{"compound": "polar orthorhombic (Pca21) HfO2 with La on 3.12% of the cation sites, Y on 3.12% of the cation sites and compensating vacancies on 1.56% of the O sites", "system": "stress-free, one quasi-random Hf30LaYO63 cell, uniform polarization reversal with the polar and spacer layers swapping roles", "method": "r²SCAN+rVV10", "mean travel of the anions relative to the cations [Å]": 0.530, "effective charge of an anion over its travel [e]": -1.94}
{"compound": "polar o-HfO₂ with 12.5% of the cations replaced by Sc and 3.12% of the O sites left vacant as compensation", "system": "(001) epitaxial film, biaxial strain of 0%, alloy modelled by one Hf₂₈Sc₄O₆₂ SQS, spatially uniform switching by oxygen transit through the metal planes, via Pbcm", "method": "r²SCAN+rVV10", "mean travel of the anions relative to the cations [Å]": 0.740, "effective charge of an anion over its travel [e]": -2.03}
{"compound": "polar orthorhombic (Pca21) Hf0.75Zr0.25O2 with Ba on 3.12% of the cation sites and compensating vacancies on 1.56% of the O sites", "system": "stress-free, one quasi-random Hf23Zr8BaO63 cell, uniform polarization reversal with oxygen crossing the cation planes, through Pbcm", "method": "r²SCAN+rVV10", "mean travel of the anions relative to the cations [Å]": 0.669, "effective charge of an anion over its travel [e]": -2.05}
{"compound": "polar orthorhombic (Pca21) HfO2 with La on 3.12% of the cation sites and P on 3.12% of the cation sites", "system": "stress-free, one quasi-random Hf30LaPO64 cell, uniform polarization reversal with the polar and spacer layers swapping roles", "method": "r²SCAN+rVV10", "mean travel of the anions relative to the cations [Å]": 0.509, "effective charge of an anion over its travel [e]": -1.91}
{"compound": "polar o-HfO₂ with 12.5% of the cations replaced by Y and 3.12% of the O sites left vacant as compensation", "system": "(111) film, +2% biaxial strain, Hf₂₈Y₄O₆₂ SQS cell, homogeneous polarization switching with polar and spacer layers interchanged", "method": "r²SCAN+rVV10", "mean travel of the anions relative to the cations [Å]": 0.418, "effective charge of an anion over its travel [e]": -1.97}
{"compound": "polar orthorhombic (Pca21) Hf₀.₇₅Zr₀.₂₅O₂ with Si on 3.12% of the cation sites", "system": "stress-free, one SQS (Hf₂₃Zr₈SiO₆₄), homogeneous switching, polar layers become spacers and spacers become polar", "method": "r²SCAN+rVV10", "mean travel of the anions relative to the cations [Å]": 0.521, "effective charge of an anion over its travel [e]": -1.94}
{"compound": "polar orthorhombic (Pca21) HfO2 with Er on 6.25% of the cation sites and compensating vacancies on 1.56% of the O sites", "system": "(001) film at +2% biaxial strain, one quasi-random Hf30Er2O63 cell, uniform polarization reversal with oxygen crossing the cation planes, through Pbcm", "method": "r²SCAN+rVV10", "mean travel of the anions relative to the cations [Å]": 0.729, "effective charge of an anion over its travel [e]": -2.09}
{"compound": "polar orthorhombic (Pca21) Hf₀.₅Zr₀.₅O₂ with Ce on 12.5% of the cation sites", "system": "(001) epitaxial film, biaxial strain of 0%, alloy modelled by one Hf₁₄Zr₁₄Ce₄O₆₄ SQS, spatially uniform switching by oxygen transit through the metal planes, via Pbcm", "method": "r²SCAN+rVV10", "mean travel of the anions relative to the cations [Å]": 0.749, "effective charge of an anion over its travel [e]": -2.04}
{"compound": "polar orthorhombic (Pca21) ZrO2 with Ba on 6.25% of the cation sites and compensating vacancies on 3.12% of the O sites", "system": "(001) film at -2% biaxial strain, one quasi-random Zr30Ba2O62 cell, uniform polarization reversal with oxygen crossing the cation planes, through Pbcm", "method": "r²SCAN+rVV10", "mean travel of the anions relative to the cations [Å]": 0.623, "effective charge of an anion over its travel [e]": -1.97}
{"compound": "polar o-Hf₀.₂₅Zr₀.₇₅O₂ with 6.25% of the cations replaced by Mg and 3.12% of the O sites left vacant as compensation", "system": "stress-free, one SQS (Zr₂₃Hf₇Mg₂O₆₂), homogeneous switching, polar layers become spacers and spacers become polar", "method": "r²SCAN+rVV10", "mean travel of the anions relative to the cations [Å]": 0.491, "effective charge of an anion over its travel [e]": -1.98}
{"compound": "polar o-ZrO₂ with 6.25% of the cations replaced by In and 1.56% of the O sites left vacant as compensation", "system": "(001) film, -2% biaxial strain, Zr₃₀In₂O₆₃ SQS cell, homogeneous polarization switching with polar and spacer layers interchanged", "method": "r²SCAN+rVV10", "mean travel of the anions relative to the cations [Å]": 0.570, "effective charge of an anion over its travel [e]": -2.04}
{"compound": "ZrO₂ (polar orthorhombic, No. 29) doped with Ba and W on 6.25% and 6.25% of the cation sites respectively", "system": "stress-free, one SQS (Zr₂₈Ba₂W₂O₆₄), homogeneous switching, polar layers become spacers and spacers become polar", "method": "r²SCAN+rVV10", "mean travel of the anions relative to the cations [Å]": 0.531, "effective charge of an anion over its travel [e]": -1.98}